First-principles data

## OH-terminated amorphous TiO2 (4.1 OH nm⁻²), reaction O-H* + Ru(EtCp)2 → O-Ru(EtCp)* + EtCpH (Ru(EtCp)2 = bis(ethylcyclopentadienyl)ruthenium) at a full inhibitor layer of aniline (bound by aniline + OH* → C6H6N* + H2O; 2.7 per nm²), less one molecule per cell,, cell footprint 1.46 nm²
r²SCAN+rVV10 results
remark: an unconfirmed saddle; one patch of a glass that a learned potential made
transition-state H–C distance (reacting atoms): 1.50 Å
transition-state Ru–O distance (reacting atoms): 2.16 Å
transition-state O–H distance (reacting atoms): 1.15 Å
shortest reacting Ru–C distance at the TS (of 5): 2.32 Å
longest of the 5 reacting Ru–C distances at the transition state: 3.91 Å

## hydroxylated monoclinic ZrO2 (-111) surface with a bridging OH density of 4.5 nm⁻², reaction O-H* + Ru(tmm)(CO)3 → O-Ru(CO)3(tmm·H)* (Ru(tmm)(CO)3 = tricarbonyl(trimethylenemethane)ruthenium) at a full inhibitor layer of butanethiol (bound by BuSH + OH* → C4H9S* + H2O; 3.0 per nm²), less one molecule per cell,, cell footprint 1.33 nm²
r²SCAN+rVV10 results
remark: an unconfirmed saddle
transition-state H–C distance (reacting atoms): 1.25 Å
transition-state Ru–O distance (reacting atoms): 3.17 Å
transition-state O–H distance (reacting atoms): 1.59 Å
transition-state Ru–C distance (reacting atoms): 2.39 Å